Computed values

methylated a-SiO2 representing SiOCH, with surface densities of 2.8 nm⁻² for Si-CH3 and 1.4 nm⁻² for OH, reaction O-H* + Ru(dmpd)2 → O-Ru(dmpd)* + Hdmpd (Ru(dmpd)2 = bis(2,4-dimethylpentadienyl)ruthenium) at a full inhibitor layer of bis(dimethylamino)dimethylsilane (bound by SiMe2(NMe2)2 + H* → SiC4H12N* + C2H7N; 0.7 per nm²), at a gas pressure of 10 Pa, in a 1.45 nm² simulation cell by transition-state theory on rev-vdW-DF2//r²SCAN+rVV10 (remark: not checked against measurements; a higher saddle may lie on the way; from a constrained structure, not a true saddle; one patch of a glass that a learned potential made; the slab may have a lower form; the true top may be higher; with estimated vibrations) -> lg(r_net / s⁻¹) per site, competing pathways excluded, T = 150 °C -28.2, lg(r_net / s⁻¹) per site, competing pathways excluded, T = 250 °C -23.0, lg(r_net / s⁻¹) per site, competing pathways excluded, T = 350 °C -19.4